| Crystal | Symmetry | System | Theory | Remark | Result |
|---|---|---|---|---|---|
| ordered Ga0.5Al0.5Sb | P-4m2, no. 115 | Ni interstitial (Ni_i), alloy with an ordered atomic arrangement | r2SCAN+rVV10 with HSE06 band edges | a lower state may be missing; spin-orbit coupling matters here, and is left out; less sure for a partly filled d or f shell | (+/0) charge transition level above the VBM 0.15 eV; (+/0) charge transition level below the CBM 0.95 eV |
| TiN(100) (clean surface) | - | Ta atom (in Cl4Ta; bonded to 4 Cl, and to N of the surface) of the adsorbed product of the step TaCl5 → TaCl4* + Cl*, surface coverage 0.86 nm⁻² | PBEsol ΔSCF on r2SCAN+rVV10 geometries | not checked against measurements; the product may have lower forms; less sure for a transition metal in a compound | work-function-corrected Ta 4f7/2 binding energy shift vs. Ta with 5 bonded Cl neighbours in TaCl5 vapour (Φ of the adsorbate-free surface added) -6.61 eV |
| ordered GeSe0.75S0.25 | P-1, no. 2 | Mo interstitial (Mo_i), ordered alloy, at the chemical-potential limit that minimizes the defect formation energy, μ_Mo = -1.78 eV referenced to the element | r2SCAN+rVV10 with HSE06 band edges | a lower state may be missing; not checked against measurements | defect formation energy at mid-gap 4.08 eV |
| 4H-SiC(000-1) with hydrogen surface termination | - | reaction NH2(g) + H* → NH3(g) (abstraction by a radical) at a surface C atom, periodic cell with a 0.98 nm² cross section | transition-state theory on HSE06-D3(BJ)//r2SCAN+rVV10 | r2SCAN+rVV10 missed its lab check on barriers | lg(r/s⁻¹) per vacant site for reaction from the gas phase at 1100 °C and 1 Torr 4.5; lg(r/s⁻¹) per vacant site for reaction from the gas phase at 1350 °C and 1 Torr 4.6; lg(r/s⁻¹) per vacant site for reaction from the gas phase at 1600 °C and 1 Torr 4.7 |
| NiSi2 | Fm-3m | V on Ni's site, rich limits set by the pure elements or spontaneous vacancies, ignoring other compounds | optB86b-vdW on r2SCAN geometries | not checked against measurements | defect formation energy of dissolved V, Ni-rich chemical potentials, bulk V reference 1.30 eV; defect formation energy of dissolved V, Si-rich chemical potentials, bulk V reference 0.31 eV |
| gas-phase dissociative ionization e⁻ + NbF5(SMe2) → NbF5 + Me2S⁺ + 2 e⁻ | - | - | ωB97M-V//ωB97X-D3(BJ) | not checked against measurements | thermochemical threshold E_th(0 K) 9.46 eV |
| ring-closed C(CHCH2)CHCHCHCH adsorbed on the aluminum-terminated (10-11) face of Ni2Al3 | - | - | rev-vdW-DF2 | - | minimum bond length from adsorbed-species carbon to surface aluminum 2.08 Å; longest carbon-carbon bond length in the adsorbate 1.51 Å |
| In3AlAs4 | P-43m | Au on In's site, an ordered alloy | r2SCAN+rVV10 | the spin is unsure | number of unpaired electrons (q = 0) 0.0; number of unpaired electrons (q = -1) 1; number of unpaired electrons (q = -2) 0.0; Au local moment for q = -1 (PAW sphere) 0.17 Bohr magnetons |
| OH-terminated a-Al2O3, reconstructed, then dosed with HCl at 3.6 nm⁻² | - | recoil ejection of AlCl(OH2) from the surface, single trajectory, 10.38 eV kick to the whole AlCl(OH2) group along the outward normal (3 Al-O surface bonds, Al 1.47 Å below the topmost atom), 1.11 nm² cell at 0 K, fragment taken as the kicked atoms with the ligands they carried, less any lost on the way | r2SCAN molecular dynamics | may be off, as the trajectory didn't conserve energy well; a learned potential made the glass | highest inward force on the departing fragment 4.66 eV/Å; vertical rise of the escaping fragment at the force maximum 1.03 Å |
| isolated Ta adatom at the B-type step (triangular microfacet) on Pt(111) | - | - | GGA-PBEsol | the adatom is metastable, as it's lower once it enters or rearranges the surface | distance to the nearest Pt atom at the step's foot 2.48 Å; Bader charge at the step's foot 1.49 e; absolute Hirshfeld spin magnetic moment at the base of the step 0.00 Bohr magnetons |
| amorphous oxide of Ga and Zn in the atomic ratio 1:1 | - | O atom (bonded to 1 Ga and 2 Zn at 1.82 to 1.94 Å) (the lower in coupling of 2 such), non-defective cell, melt-quench realization 5 | r2SCAN with semicore states | such values missed their lab check; a learned potential made the glass | ¹⁷O quadrupolar coupling constant C_Q 5.03 MHz |
| Sc-substituted rutile TiO2 with interstitial lithium (16-f.u. supercell, 1 Sc_Ti, 1 Li_i) | - | lowest-energy arrangement identified, unstressed, P1, a ≤ b in the ideal rutile setting, single-domain constant-strain response at 0 K | DFT-LDA | the same calculation in r2SCAN+rVV10 missed its lab check; the rutile cell can't hold a distortion that may lower it; undoped rutile TiO2 comes out much too soft | large-signal permittivity along c over ±1 MV/cm 181; induced dipole moment per unit volume at 1 MV/cm along +c or −c, whichever is dielectrically stiffer 15.10 μC/cm²; electrostatic energy density stored under a c-axis field of 1 MV/cm in the stiffer sense 7.23 J/cm³; dielectric polarization induced by a c-axis bias of 1 MV/cm of the softer polarity 16.71 μC/cm²; c-axis energy storage density (ESD) at 1 MV/cm for the softer polarity 8.25 J/cm³ |
| amorphous oxide of In and Ga in the atomic ratio 1:5 | - | O atom (bonded to 3 Ga; 3.16 Å from the defect) at an O vacancy (charge 0; the missing O was bonded to 3 Ga; nearest metals Ga at 1.4 Å, Ga at 1.8 Å, Ga at 2.2 Å, Ga at 3.4 Å and Ga at 3.4 Å) | r²SCAN | not checked against measurements; a learned potential made the glass; with the core hole its sign may differ | initial-state O 1s core-level binding energy shift relative to the O average in the defect-free film -0.34 eV; initial-state O 1s core-level binding energy shift relative to the same atom in the defect-free structure -0.02 eV |
| partially F-terminated AlN(0001) (three F to every four top Al atoms) | - | surface Al atom (bonded to F and 3 N; 1.7 Å below the adsorbate-free surface's top heavy atom; one of 2 alike) beside reacted GaMe3 (split into C2H6Ga (on Al and F) and CH3 (on Al)), surface coverage 1.00 nm⁻² | r2SCAN on r2SCAN+rVV10 geometries | the slab has an unscreened polarization field; other products may be lower | atoms-in-molecules (AIM) charge on Al in the ground state 2.43 e; Q_Bader of Al (final state, incl. core-hole charge) 2.79 e; peak-to-peak variation of the initial-state aluminum 2p3/2 shift among like atoms 0.11 eV |
| amorphous indium gallium zinc oxide with an atomic ratio of In:Ga:Zn = 2:1:2 | - | Zn atom (bonded to 4 O; 3.02 Å from the defect) at interstitial H (charge -1; as a hydroxyl; nearest metals In at 2.7 Å, Zn at 2.7 Å, Zn at 2.7 Å, Ga at 2.9 Å and Zn at 3.0 Å) | HSE06 on r2SCAN geometries | such values missed their lab check; a learned potential made the glass; metals trap two of the electrons, and in HSE06 such forms are almost never as stable as charge +1; includes a lasting rearrangement of the glass | QCC C_Q for Zn-67 21.6 MHz |
| SiH4 adsorbed on Mo(110) with an I precoverage of 6.2 nm⁻² | - | simulation cell of 1.12 nm² in the surface plane | rev-vdW-DF2 | this method missed its lab check on clean surfaces; the layer rearranges into a higher form than its reference, and a lower one may exist; it may split as it lands; an adsorbed state may be short-lived | ΔE_ads relative to the clean surface (positive = weaker adsorption) 2.08 eV |